Simulation summary

Formula & Symmetry & System & Method & Remark & Result \\
\hline
KHBr$_2$ & I4/mcm & shear strain of +3% between the [001] and [100] directions & r²SCAN & - & m$_h$* (harmonic average over directions) 1.070 m_e; E(ε) − E(0) 0.447 meV atom⁻¹; σ$_{shear}$ 0.171 GPa \\
Rb$_4$AuI$_2$Cl & P-1 & - & r²SCAN & doubtful & m$_h$* (harmonic average over directions) 3.516 m_e \\
NaBaZnSb & F-43m & fixed NaBaHgSb cell & GGA-PBEsol & doubtful & m$_h$* (harmonic average over directions) 1.179 m_e \\
SrAsH & R3m & +1.5% biaxial strain in the (0001) plane & r²SCAN & - & m$_h$* (harmonic average over directions) 0.292 m_e; median ħω of optical transitions 4.627 eV; E(ε) − E(0) 2.197 meV atom⁻¹; mean in-plane stress σ$_∥$ (positive = tensile) 1.081 GPa \\